rhombohedral Ca3HfP2Se2 (space group R-3m, rhombohedral), (10-116) face | the study of adsorption in HSE06 (starting from r2SCAN+rVV10's structures) | adsorption energy E_ads of CO calculated with the HSE06 hybrid functional -0.68 eV